First-principles data

rev-vdW-DF2 predicts that a vacancy of S in free-standing monolayer MoS2 (2H) under 2% biaxial tension has a favoured charge state q for EF in the middle of the gap of 0.00 e.
r2SCAN ΔSCF predicts that interstitial arsenic in gallium monoarsenide (charge -1, atom: As with 2 Ga at 2.34 to 2.38 Å and 1 As at 2.37 Å, part of the defect) (remark: such values missed their lab check; one k-point can split like atoms by about 0.3 eV) has a ΔEB(As 3d) relative to the perfect crystal of -1.19 eV, an initial-state contribution to the As 3d core-level shift relative to the perfect crystal of -1.11 eV and a final-state contribution to the As 3d core-level shift relative to the perfect crystal of -0.08 eV.
HSE06 at r2SCAN's lattice gives an oxygen substitutional in elemental silicon (charge 0, C2v symmetry, local vibrational mode: the highest of 2, an asymmetric Si-O-Si stretch) an ω_harm (64-site cell, 1 k-point) of 836 cm-1.
harmonic transition-state theory on rev-vdW-DF2 predicts that the reaction SiCl3CH3* → SiCl2CH3* + Cl* on Si-terminated hexagonal MoSi2(10-11) (remark: this method missed its lab check on barriers) has a log₁₀ of the forward rate constant kf (s⁻¹) at 200 °C of 2.8, a log₁₀ of the forward rate constant kf (s⁻¹) at 300 °C of 4.4, a log₁₀ of the forward rate constant kf (s⁻¹) at 400 °C of 5.5, a log10 of the reverse rate constant in s⁻¹ at 300 °C, per site at unit coverages of -0.9 and a log10 of the reaction probability per incident gas molecule at 300 °C of -8.0.